{"formula": "ordered GaSe0.5S0.5", "sg": "R3m, No. 160", "xc": "r2SCAN+rVV10", "net magnetic moment μ [Bohr magnetons per atom]": 0.0}
{"formula": "Nb10V14GaSn7H2", "sg": "Cmmm, No. 65", "xc": "r²SCAN", "net magnetic moment μ [Bohr magnetons per atom]": 0.0}
{"formula": "scandium nickel hydride (ScNi3H)", "sg": "Pm-3m, No. 221", "xc": "PBEsol", "net magnetic moment μ [Bohr magnetons per atom]": 0.0}
{"formula": "ZrTi2Fe2Rh3Sn3", "sg": "P3m1", "xc": "r²SCAN", "net magnetic moment μ [Bohr magnetons per atom]": 0.0}
{"formula": "intermetallic VNiRh4Ga2", "sg": "P4/mmm, No. 123", "xc": "PBEsol", "net magnetic moment μ [Bohr magnetons per atom]": 0.0}
{"formula": "SrAl3B", "sg": "P4mm", "xc": "r²SCAN", "net magnetic moment μ [Bohr magnetons per atom]": 0.0}
{"formula": "HgInSbTe", "sg": "R3m", "xc": "r2SCAN+rVV10", "net magnetic moment μ [Bohr magnetons per atom]": 0.0}
{"formula": "lutetium gallium hafnium oxide (LuGaHfO5)", "sg": "Pnma, No. 62", "xc": "r²SCAN", "net magnetic moment μ [Bohr magnetons per atom]": 0.0}
{"formula": "tantalum zinc nitride (Ta2Zn4N)", "sg": "P-6, No. 174", "xc": "PBEsol", "net magnetic moment μ [Bohr magnetons per atom]": 0.0}
{"formula": "cobalt nickel boride (CoNi3B2)", "sg": "Fmm2, No. 42", "xc": "r²SCAN", "net magnetic moment μ [Bohr magnetons per atom]": 0.0}
{"formula": "FeTiO3F", "sg": "Pc, No. 7", "xc": "r2SCAN+U", "net magnetic moment μ [Bohr magnetons per atom]": 0.0}
{"formula": "nickel scandium selenide (NiScSe)", "sg": "Immm, No. 71", "xc": "r2SCAN+rVV10", "remark": "the magnetic order is undecided", "net magnetic moment μ [Bohr magnetons per atom]": 0.1}